amorphous SiO2 surface with an OH density of 4.1 nm⁻², etch step (*O)2SiF2 + H2O(g) → (*O)SiF2(OH) + *OH (H2O breaking the Si-O back bond; once the site has reacted with 1 HF), at a site where one Si atom starts bonded to F at 1.57, F at 1.57, O at 1.61, O at 1.61 Å, 1.45 nm² cell by transition-state theory on RPBE//r2SCAN+rVV10 (remark: r2SCAN+rVV10 missed its lab check on barriers; a higher saddle may lie on the way; one patch of a glass that a learned potential made; one site of one small amorphous model; the surface is metastable, as it has a lower form) => log10 r (r in s⁻¹ per free site) from the gas phase at 1 Torr, 250 °C -10.4, log10 r (r in s⁻¹ per free site) from the gas phase at 1 Torr, 600 °C -5.4, log10(k/s⁻¹) from the adsorbed state at 25 °C -14.4, log10(k/s⁻¹) from the adsorbed state at 250 °C -2.9, log10(k/s⁻¹) from the adsorbed state at 600 °C 3.3
Cl/Si(001)-(2×1), Cl-covered everywhere but the reaction site, reaction SiHCl3(g) → SiHCl2* + Cl* (dissociative adsorption) at the two atoms of one dimer (bare Si and bare Si), 2.36 nm² cell by transition-state theory on RPBE//r2SCAN+rVV10 (remark: r2SCAN+rVV10 missed its lab check on barriers) => log10 r (r in s⁻¹ per free site), from the gas phase at 1 Torr and 400 °C -4.0, log10 r (r in s⁻¹ per free site), from the gas phase at 1 Torr and 600 °C -2.8, log10 r (r in s⁻¹ per free site), from the gas phase at 1 Torr and 800 °C -2.0, log10 r (r in s⁻¹ per free site), from the gas phase at 1 Torr and 1000 °C -1.4
2×1-reconstructed Si0.5Ge0.5(100) surface, one Cl per dimer atom, etch step Cl2(g) → Cl (held as an anion, near the surface but with no covalent bond to it) + Cl (on the site's own Si and its neighbour Ge), with the surface's Si-Ge parted (the first reaction of Cl2 near the Si-Ge back bond of (*Ge)(*GeCl)(*Si)SiCl), 1.22 nm² cell by transition-state theory on RPBE//r2SCAN+rVV10 (remark: r2SCAN+rVV10 missed its lab check on barriers; another bond may react more easily; one random arrangement of the alloy) => log10 r (r in s⁻¹ per free site) from the gas phase at 1 Torr, 25 °C -17.2, log10 r (r in s⁻¹ per free site) from the gas phase at 1 Torr, 250 °C -8.7, log10 r (r in s⁻¹ per free site) from the gas phase at 1 Torr, 600 °C -4.1
a-Si3N4 (4.3 F nm⁻², 4.3 NH nm⁻²), etch step (*N)SiF3 + HF(g) → *NH + SiF4(g) (HF breaking the last Si-N back bond; once the site has reacted with 2 HF), at the Si that starts bonded to F at 1.57, F at 1.58, F at 1.58 and N at 1.67 Å, whose 1.67 Å bond breaks, 1.16 nm² cell by transition-state theory on r2SCAN+rVV10 (remark: this method missed its lab check on barriers; its edge-sharing tetrahedra may be unusually reactive; one patch of a glass that a learned potential made; one site of one small amorphous model; the surface is metastable, as it has a lower form) => log₁₀ of the barrier-crossing rate (s⁻¹ per free site) from the gas phase at 25 °C and 1 Torr -7.0, log₁₀ of the barrier-crossing rate (s⁻¹ per free site) from the gas phase at 250 °C and 1 Torr -3.1, log₁₀ of the barrier-crossing rate (s⁻¹ per free site) from the gas phase at 600 °C and 1 Torr -1.0, log10(k/s⁻¹) for barrier crossing from the adsorbed state at 25 °C -3.1, log10(k/s⁻¹) for barrier crossing from the adsorbed state at 250 °C 3.0, log10(k/s⁻¹) for barrier crossing from the adsorbed state at 600 °C 6.2
clean Ge(001) 2×1, reaction H2O(g) → OH* + H* (dissociative adsorption) at neighbouring atoms of two dimers in one row (bare Ge and bare Ge), 2.56 nm² cell by transition-state theory on HSE06-D3(BJ)//r2SCAN+rVV10 (remark: r2SCAN+rVV10 missed its lab check on barriers) => log10 r (r in s⁻¹ per free site), from the gas phase at 1 Torr and 300 °C -0.9, log10 r (r in s⁻¹ per free site), from the gas phase at 1 Torr and 400 °C -0.5, log10 r (r in s⁻¹ per free site), from the gas phase at 1 Torr and 500 °C -0.2, log10(k/s⁻¹) from the adsorbed state at 300 °C 4.7, log10(k/s⁻¹) from the adsorbed state at 400 °C 5.7, log10(k/s⁻¹) from the adsorbed state at 500 °C 6.5